Simulation summary

CsSb(PO₄)₂ [P-3, trigonal] / DFT (r2SCAN) / rms displacement at 298 K (Cs, c): 0.161 Å / rms displacement at 298 K (Cs, perpendicular to c): 0.136 Å / rms displacement at 298 K (Sb, c): 0.097 Å / rms displacement at 298 K (Sb, perpendicular to c): 0.065 Å / rms displacement at 298 K (P, c): 0.090 Å / rms displacement at 298 K (P, perpendicular to c): 0.076 Å
KMnBr₃ [Pnma, orthorhombic] / r2SCAN+U+rVV10 / rms displacement at 298 K (K, a): 0.177 Å / rms displacement at 298 K (K, b): 0.145 Å / rms displacement at 298 K (K, c): 0.158 Å / rms displacement at 298 K (Mn, a): 0.140 Å / rms displacement at 298 K (Mn, b): 0.122 Å / rms displacement at 298 K (Mn, c): 0.133 Å